Computed values

[r²SCAN] Al(331) surface vacancy (fcc), unreconstructed surface (remark: not checked against measurements): energy of formation relative to the bulk = 0.20 eV
[r²SCAN+rVV10] cubic-derived (Fm-3m) HfO2 (111) film with 5 layers of metal ions and vacuum on both sides, 44 Å² surface cell, 4 H2O added to each of the top and bottom faces (remark: not checked against measurements; the film left that phase as it relaxed, and what it became depends on the search; some molecules are loosely bound and turn easily; sensitive to the arrangement of H): effective coordination number CN_eff for cation plane 1, starting from the termination with the higher vacuum level = 6.2, effective coordination number CN_eff for cation plane 2, starting from the termination with the higher vacuum level = 6.2, effective coordination number CN_eff for cation plane 3, starting from the termination with the higher vacuum level = 6.2, effective coordination number CN_eff for cation plane 4, starting from the termination with the higher vacuum level = 6.2, effective coordination number CN_eff for cation plane 5, starting from the termination with the higher vacuum level = 6.3
[rev-vdW-DF2] Mo(PF3)_ads → Mo_ads + PF3_ads step on Si-terminated MoSi2(112) with the tetragonal structure (remark: this method missed its lab check): forward barrier E_a,fwd, referenced to the adsorbed reactant = 1.36 eV
[r²SCAN] amorphous oxide with a metal composition of In:Ga:Zn = 1:4:1, O atom (bonded to 3 Ga; 2.81 Å from the defect) at interstitial H (charge -1; as a hydroxyl; nearest metals Ga at 2.4 Å, Ga at 2.4 Å, Ga at 2.4 Å, Ga at 2.5 Å and Ga at 2.8 Å) (remark: not checked against measurements; a learned potential made the glass; it may ionize in a larger cell; metals trap two of the electrons, and in HSE06 such forms are almost never as stable as charge +1; without the cell's charged background, about 0.2 eV higher per unit of positive charge; with the core hole its sign may differ): O 1s BE shift (initial state only) vs. mean O BE of the defect-free film = -0.15 eV, defect-induced initial-state shift in the O 1s binding energy of the same atom = 0.03 eV
[r²SCAN+SOC + Boltzmann transport with a constant mean free path] A15 V3Sb, geometry optimized at the r²SCAN level (remark: the same calculation in r2SCAN missed its lab check): low-field ordinary Hall constant at 295 K (positive if hole-like) = 8.27 ×10⁻¹⁰ m³/C
[optB88-vdW//rev-vdW-DF2] CF4 on the (111) surface of iridium (remark: the same calculation in rev-vdW-DF2 missed its lab check): binding energy to the surface (negative if bound) = -0.23 eV, ΔE_f (vs. HF(g), CH4(g), H2(g)) = 2.23 eV
[HSE] O vacancy near the interface of the (001) face of monoclinic HfO2 on amorphous SiO2, at a depth of 4.6 Å in amorphous SiO2 from interface 2, 2-fold coordinated by Si (remark: one site in one model; a metastable level; not converged with the cell's size; this method missed its lab check): (+2/+1) charge transition level above the VBM of monoclinic HfO2 = 2.18 eV, (+2/+1) CTL below the CBM of m-HfO2 = 3.50 eV, thermodynamic transition level ε(+2/+1) relative to the valence band maximum of amorphous SiO2 = 2.78 eV, E_C − E_t (+2/+1, a-SiO2) = 4.69 eV
[one-shot HSE06 on r²SCAN+rVV10 orbitals and geometries] isolated slab with 8 metal-atom layers built from bulk ferroelectric Pca21 ZrO2 in the (101) orientation, c is the polar axis, 1 O per 37 Å² exchanged for F on each surface (2 F per O), faces assigned from the as-cleaved polarization (remark: not checked against measurements; the film left that phase as it relaxed, and what it became depends on the search): surface excess energy per unit area, averaged over the top and bottom surfaces and referenced to the crystal and free HF and H2O at 0 K = 0.238 J m-2, formation energy relative to bulk monoclinic P21/c and gas-phase HF and H2O at 0 K = 131.1 meV per cation, E_sub per substitution of 2 F for one O on the pristine slab, using HF and producing H2O (negative when energetically favoured) = -3.570 eV
[HSE06 on r²SCAN+rVV10 geometries] ZB AlN:Zn (Zn on 18.8% of cation sites, compensating V_N on 6.25% of N sites), σ = 0, single SQS configuration, Al39Zn9N45 (remark: not checked against measurements): energy relative to the wurtzite phase = 89.4 meV per formula unit
[rev-vdW-DF2] reaction Ti(CH3C(CH2)CH3)(N(CH3)2)2Cl* → Ti(N(CH3)2)2Cl* + CH3C(CH2)CH3* on Al-terminated γ-TiAl(110) (remark: this method missed its lab check; the program warned about an electronic state): forward barrier E_a,fwd, referenced to the adsorbed reactant = 0.56 eV
[harmonic transition-state theory on RPBE//rev-vdW-DF2] dissociation of adsorbed SiFN(CH3)2 into adsorbed N(CH3)2 and SiF on Si-terminated C49 TiSi2(021) (lattice parameters a < c < b): log10 of the forward rate constant in s⁻¹ at 200 °C = 11.9, log10 of the forward rate constant in s⁻¹ at 300 °C = 12.2, log10 of the forward rate constant in s⁻¹ at 400 °C = 12.4, log10 of the backward rate constant in site⁻¹ s⁻¹ at 300 °C and unit coverages = 9.8
[r²SCAN] Al1 C1 Ti2 (P63/mmc, hexagonal), B_i, most favorable position, B 3-fold coordinated by Al: Bader charge on B = -2.58 e, volume of the B atom's Bader basin = 20.7 Å^3
[transition-state theory on optB88-vdW//r²SCAN+rVV10] amorphous SiO2 with 4.1 OH per 100 Å² of surface, reaction O-H* + WCl5 → O-WCl4* + HCl at a full inhibitor layer of bis(dimethylamino)dimethylsilane (bound by SiMe2(NMe2)2 + H* → SiC4H12N* + C2H7N; 2.1 per nm²), A = 1.45 nm², P = 10 Pa (remark: not checked against measurements; an unconfirmed saddle; one patch of a glass that a learned potential made; the slab has a lower form; with estimated vibrations): log10 of the site-normalised net rate (s⁻¹) at 250 °C, parallel reactions not considered = -0.1, log10 of the site-normalised net rate (s⁻¹) at 400 °C, parallel reactions not considered = -0.1, log10 of the site-normalised net rate (s⁻¹) at 550 °C, parallel reactions not considered = -0.1
[CCSD(T)//ωB97X-D3(BJ)] the gas-phase dissociative ionization e⁻ + CoH2Cl → CoHCl⁺ (rearranged) + H + 2 e⁻ (remark: not checked against measurements; some of this molecule's thresholds have a large triples correction; a ground state's spin is unsure; a species has a lower, rearranged form): minimum energy thermochemically required for the reaction at 0 K = 9.73 eV
[CCSD(T) with measured sublimation enthalpies] reaction MoI4(g) → Mo(s) + 4 I(g): reaction enthalpy at 298 K = 4.51 eV
[HSE06 ΔSCF on HSE06+D3(BJ) geometries] a-HfO2/1L-WSe2 heterostructure, O atom (bonded to 2 Hf at 1.98 to 2.00 Å with an angle of 103°; 0.0 Å from the defect's centre; 1.6 Å into the amorphous HfO2 from the interface) at an O dangling bond (backed by two Hf) (charge -1; 1.6 Å into the amorphous HfO2 from the interface) in a stack (remark: atoms' shifts narrowly missed their lab check; one small model of the interface): O 1s core-electron binding energy shift (ΔCEBE), zeroed at the interior average of the amorphous HfO2 film without the defect = -1.33 eV
[r²SCAN + harmonic transition-state theory] twofold-coordinated N with a dangling bond (bonded to two Si) near the Si3N4/Si(001) interface, 0.1 Å into the amorphous Si3N4 from interface 1, total charge 0, reaction: N-H → bare N + H in a nearby bond (remark: one path at one site in one model; only H's modes are counted; no tunnelling; not checked against measurements): ratio of forward rate constants for H and D, k_f(H)/k_f(D), at 125 °C = 4.7, ratio of forward rate constants for H and D, k_f(H)/k_f(D), at 400 °C = 2.6, H/D KIE for the reverse step at 125 °C = 2.0, H/D KIE for the reverse step at 400 °C = 1.7
[GGA-PBEsol] wurtzite-type AlN with magnesium substituted on 8.33% and titanium on 8.33% of the cation sites, (0001) growth plane, 0% biaxial strain, disorder represented by a single quasi-random Al40Mg4Ti4N48 supercell (remark: the same calculation in r2SCAN+rVV10 missed its lab check): thickness-mode electromechanical coupling coefficient kt² = 11.2 %
[LAK ΔSCF on r²SCAN geometries] a-SiO2 between two Mo(110) contacts (1.8 extra O/nm²), Si atom (bonded to 2 O at 1.66 to 1.70 Å and 3 Mo at 2.63 to 2.80 Å; 3.3 Å from the defect's centre; 2.4 Å into the amorphous SiO2 from the electrode's outer plane) at Cl on O's site (2.0 Å into the amorphous SiO2 from the electrode's outer plane) in a stack (remark: atoms' shifts narrowly missed their lab check; one small model of the interface; the stack has a lower, rebuilt form; includes a wider rearrangement of the stack; atoms move off their sites; the oxide's binding energies are probably too high): Si 2p CEBE (zero at E_F, scale calibrated to one measured line) = 100.64 eV
[HSE] N occupying the oxygen site in amorphous 3:1:1 In-Ga-Zn oxide, at the oxygen site with four indium nearest neighbours at 2.10, 2.18, 2.23 and 2.40 Å prior to defect formation (remark: a learned potential made the glass; not checked against measurements, and a related check on crystals missed; the RPA puts such levels lower in energy; one site in one model): (1+/1-) defect level below the bottom of the conduction band = 1.10 eV
[transition-state theory on optB88-vdW//r²SCAN+rVV10] bare (0001) face of ruthenium, reaction Ru(PhEt)(Et-chd) → Ru(PhEt)* + Et-chd* (Ru(PhEt)(Et-chd) = (1-ethyl-1,4-cyclohexadiene)(ethylbenzene)ruthenium) at a full inhibitor layer of bis(dimethylamino)dimethylsilane (bound by SiMe2(NMe2)2 → SiC6H17N2* + ½ H2; 1.9 per nm²), less one molecule per cell,, A = 1.57 nm², P = 10 Pa (remark: not checked against measurements; a by-product's leaving isn't counted; its electronic state is in doubt; the product can fall back, so it assumes a further step that takes 1 s; with estimated vibrations): log10 of the site-normalised net rate (s⁻¹) at 150 °C, parallel reactions not considered = 2.5, log10 of the site-normalised net rate (s⁻¹) at 250 °C, parallel reactions not considered = 1.5, log10 of the site-normalised net rate (s⁻¹) at 350 °C, parallel reactions not considered = -0.9
[HSE06 + Boltzmann transport with a constant relaxation time] Ga13 Nb5 (Cmmm, orthorhombic), DFT-r2SCAN optimised structure, c_0 < a_0 < b_0 (remark: the same calculation in r2SCAN missed its lab check on Hall coefficients for a constant mean free path; so anisotropic that a polycrystal's value can lie far from the mean): ordinary Hall effect (OHE) coefficient in a weak a-axis magnetic field at 295 K (negative for electrons) = 3.63 ×10⁻¹⁰ m³/C, weak-field ordinary Hall coefficient at 295 K with the magnetic field along the b axis = 8.11 ×10⁻¹⁰ m³/C, R_H (ordinary, B → 0, B ∥ c, T = 295 K, negative if electron-like) = 4.37 ×10⁻¹⁰ m³/C, ordinary R_H at 295 K (low-field limit, directional average, negative if electron-like) = 5.37 ×10⁻¹⁰ m³/C
[HSE] aluminum nitride (AlN), Hg_Al, ground-state structure at each charge state q (remark: not checked against measurements): formation energy relative to the unstrained crystal at -1.5% hydrostatic volume strain, defect charge 0 = 221 meV, formation energy relative to the unstrained crystal at +1.5% hydrostatic volume strain, defect charge 0 = -216 meV, strain-induced shift in formation energy under -2% in-plane biaxial strain on (001), charge state q = 0 = 509 meV, strain-induced shift in formation energy under +2% in-plane biaxial strain on (001), charge state q = 0 = -499 meV, change in defect formation energy at -1% strain under uniaxial stress along [100] for charge state 0, most favorable orientation = 88 meV, change in defect formation energy at +1% strain under uniaxial stress along [100] for charge state 0, most favorable orientation = -92 meV
[ωB97M-V//ωB97X-D3(BJ)] Br⁻ + TaBr4 dissociation channel of isolated TaBr5⁻ (remark: not checked against measurements): dissociation energy D_0 = 2.38 eV